Computed values

r²SCAN+rVV10 run on Hf(OtBu)4 adsorbed on bare Ru(0001), coverage 0.63 per nm², intact finished: shortest Hf-Ru bond length between adsorbate and surface = 2.59 angstrom, shortest O-Ru bond length between adsorbate and surface = 2.19 angstrom, shortest H-Ru bond length between adsorbate and surface = 2.00 angstrom, largest change in Hf-O bond length on adsorption = 0.247 angstrom, largest change in C-H bond length on adsorption = 0.032 angstrom, largest change in C-O bond length on adsorption = 0.028 angstrom